Calculated properties

| Crystal | System | Functional | Remark | Result |
|---|---|---|---|---|
| Ir(111) surface with a 1/4 ML (2×2) oxygen overlayer in fcc hollow sites | Cl atom (bonded to Ir of the surface) of reacted SiMe3Cl (split into C3H9Si (on O) and Cl (on Ir)), coverage = 0.98/nm2 | RPBE ΔSCF on r2SCAN+rVV10 geometries | its lab check passed, but had no case like this; other products may be lower | Cl 2p3/2 binding energy (referenced to the Fermi level, calibrated to one measured line) 197.17 eV |
| HfO2(-111) (monoclinic, hydroxylated, 2.3 terminal OH nm⁻² + 2.3 bridging OH nm⁻²) | Cl atom (in Cl3Si; bonded to Si) of the adsorbed product of the step O-H* + SiCl4 → O-SiCl3* + HCl, coverage = 0.76/nm2 | PBEsol ΔSCF on r2SCAN+rVV10 geometries | its lab check passed, but had no case like this; the product may have lower forms | Cl 2p3/2 binding energy (referenced to the vacuum level of the adsorbate-free surface, calibrated to one measured line) 203.49 eV |
| bare amorphous Al2O3 | Cl atom (in Cl2Si; bonded to Si; one of 2 alike) of reacted SiCl4 (split into Cl2Si (on O) and 2 × Cl (on Al)), coverage 0.90 per nm² | HSE06 ΔSCF on r2SCAN+rVV10 geometries | its lab check passed, but had no case like this; one small patch, and a learned potential made the glass; other products may be lower | Cl 2p3/2 binding energy (referenced to the vacuum level of the adsorbate-free surface, calibrated to one measured line) 206.53 eV |
| clean (110)-oriented RuAl surface | Cl atom (bonded to Al and 2 Ru of the surface) of reacted TiCl4 (split into Cl3Ti (on Al and Ru) and Cl (on Al and Ru)), coverage = 1.00/nm2 | PBEsol ΔSCF on r2SCAN+rVV10 geometries | its lab check passed, but had no case like this; other products may be lower | Cl 2p3/2 binding energy (referenced to the Fermi level, calibrated to one measured line) 198.95 eV |
| bare amorphous InGaZnO4 | Cl atom (in Cl5Si2; bonded to Si; one of 4 alike) of reacted Si2Cl6 (split into Cl5Si2 (on O and Zn) and Cl (on Ga)), coverage 0.86 per nm² | HSE06 ΔSCF on r2SCAN+rVV10 geometries | its lab check passed, but had no case like this; one small patch, and a learned potential made the glass; other products may be lower | Cl 2p3/2 binding energy (referenced to the vacuum level of the adsorbate-free surface, calibrated to one measured line) 205.72 eV |
| pristine tungsten (110) substrate | Cl atom (bonded to 3 W of the surface) of reacted ClF3 (split into Cl (on W) and 3 × F (on W)), coverage = 0.88/nm2 | RPBE ΔSCF on r2SCAN+rVV10 geometries | its lab check passed, but had no case like this; other products may be lower | Cl 2p3/2 binding energy (referenced to the Fermi level, calibrated to one measured line) 199.67 eV |
| α-cristobalite SiO2(101) surface with 4.9 single silanol groups per nm² | Cl atom (in Cl3HOW; bonded to W; accepting an H bond from O) of the adsorbed product of the step O-WCl4* + H2O → O-WCl3(OH)* + HCl (earlier: WCl5 binds at O-H and loses Cl as HCl), coverage = 0.61/nm2 | PBEsol ΔSCF on r2SCAN+rVV10 geometries | its lab check passed, but had no case like this; the product may have lower forms | Cl 2p3/2 binding energy (referenced to the vacuum level of the adsorbate-free surface, calibrated to one measured line) 204.40 eV |
| Cl-terminated Si(100)-(2×1) (one Cl per dimer atom) | surface Cl atom (bonded to Al of the adsorbate; 2.6 Å above the adsorbate-free surface's top heavy atom) beside reacted AlMe3 (split into C2H6AlCl (with Cl from the slab, with no bond to the surface) and CH3 (on Si)), coverage = 0.85/nm2 | HSE06 ΔSCF on r2SCAN+rVV10 geometries | its lab check passed, but had no case like this; other products may be lower | Cl 2p3/2 binding energy (referenced to the vacuum level of the adsorbate-free surface, calibrated to one measured line) 204.21 eV |
| 0.25 ML O(hcp)/Ru(0001)-(2×2) | Cl atom (in ClGa; bonded to Ga) of reacted GaCl3 (split into ClGa (on Ru) and 2 × Cl (on Ru)), coverage = 0.99/nm2 | RPBE ΔSCF on r2SCAN+rVV10 geometries | its lab check passed, but had no case like this; other products may be lower | Cl 2p3/2 binding energy (referenced to the Fermi level, calibrated to one measured line) 198.53 eV |
| hydroxylated m-ZrO2(-111) slab with 4.5 bridge-bonded OH per nm² of surface | Cl atom (bonded to Hf; one of 2 alike) of intact adsorbed HfCl4, coverage = 0.75/nm2 | r2SCAN ΔSCF on r2SCAN+rVV10 geometries | its lab check passed, but had no case like this; a bond of the surface opens | Cl 2p3/2 binding energy (referenced to the vacuum level of the adsorbate-free surface, calibrated to one measured line) 203.04 eV |
| clean CoSi2(111) surface with Si–Co–Si trilayer termination | Cl atom (bonded to Si and Co of the surface; one of 2 alike) of reacted SOCl2 (split into OS (on Co and Si) and 2 × Cl (on Co and Si)), coverage = 0.91/nm2 | PBEsol ΔSCF on r2SCAN+rVV10 geometries | its lab check passed, but had no case like this; other products may be lower | Cl 2p3/2 binding energy (referenced to the Fermi level, calibrated to one measured line) 198.82 eV |
| clean (110)-oriented NiAl surface | Cl atom (bonded to Al and 2 Ni of the surface) of adsorbed atomic Cl, coverage = 1.08/nm2 | PBEsol ΔSCF on r2SCAN+rVV10 geometries | its lab check passed, but had no case like this | Cl 2p3/2 binding energy (referenced to the Fermi level, calibrated to one measured line) 198.94 eV |